CrVO4-type InPO4 [Cmcm], at 600 K / r²SCAN / median heat-carrier MFP: 22 nm / median heat-carrier speed: 3.2 km s⁻¹ / median heat-carrier lifetime: 6.1 ps